DFT results

| Formula | Space group | Case | Theory | Remark | max. atomic spin moment ms [Bohr magnetons] | experiment |
|---|---|---|---|---|---|---|
| NdNaO2 | No. 141 | (001) surface, film thickness 5.3 Å | DFT-HSE06 | - | 2.826 | - |
| alpha-quartz SiO2 | - | substitutional Nb impurity at the Si site, 1/9 substitution | DFT-r2SCAN | doubtful: differences from other cells or methods may come from unequal k-meshes, smearings or other settings | 0.458 | - |
| VSe2 | No. 64 | - | HSE06+D3(BJ) | - | 1.345 | - |
| SiGe | No. 115 | neutral vacant Ge site (next to 2 Ge and 2 Si), 64-atom simulation cell | DFT (LDA) | - | 0.000 | - |
| cubic InN | - | substitutional Nb impurity at the In site, 1/16 substitution | DFT (LDA) | - | 0.000 | - |
| 3R beta-CuCNS | No. 160 | substitutional Sn impurity at the Cu site, 1/8 substitution | DFT-r2SCAN | doubtful: differences from other cells or methods may come from unequal k-meshes, smearings or other settings | 0.116 | - |
| CuAcTeO6 | No. 149 | - | BEEF-vdW | - | 0.889 | - |
| MnLiCsTe2 | No. 119 | - | DFT-r2SCAN | not the ground state | 4.554 | - |
| Mo3TiS7Te | No. 156 | - | DFT (LDA) | doubtful: the smearing may have much effect on the result | 0.002 | - |
| cubic perovskite MnTlCl3 | - | - | DFT-r2SCAN | - | 4.486 | MnTlCl3 (phase not stated): ordered moment 4.7 μB (for Mn, 77 K) |
| MnCuNaSe2 | No. 8 | - | DFT-r2SCAN | - | 4.266 | - |
| Zn2Ni3Mn | No. 164 | (10-10) surface, film thickness 3.5 Å | DFT-PBEsol | doubtful: the result may have an error that comes from the set-up or the analysis | 3.662 | - |
| perovskite RuYO3 | - | (001) surface, film thickness 5.1 Å | DFT-HSE06 | - | 1.875 | - |
| NiSr2O3Cl | - | (100)-oriented slab, thickness of about 8 Å, with substitution of the outermost Ni by V | DFT-PBEsol | - | 1.419 | - |
| Sr2CoNbO6 | Fm-3m | neutral Co-on-Nb antisite, 40-atom cell | DFT-r2SCAN | - | 3.194 | - |
| BiRuPb2O6 | No. 14 | (001) surface, film thickness 12.5 Å | DFT-r2SCAN | not the ground state | 1.657 | - |